First-principles data

| Compound | Symmetry | System | Theory | Remark | ²⁷Al nuclear quadrupole coupling constant (NQCC) [MHz] | Voronoi spin population of the atom [electrons] |
|---|---|---|---|---|---|---|
| alpha-Al2O3 | R-3c, rhombohedral | oxygen–chlorine complex (O_{i}–Cl_{O}), charge 0, spin 1/2, about C1 symmetry, nucleus: Al with 7 O at 1.86 to 2.17 Å, 1.86 Å from the atom with the most spin | r2SCAN on HSE06 geometries | this charge is never the stable one | 1.39 | -0.007 |
| aluminum nitride AlN | - | scandium–beryllium complex (Sc_{Al}–Be_{Al}), charge +1, spin 1, about C1 symmetry, nucleus: Al with 4 N at 1.87 to 1.90 Å, 1.89 Å from the atom with the most spin | DD-PBE0 on HSE06 geometries | - | 5.00 | -0.002 |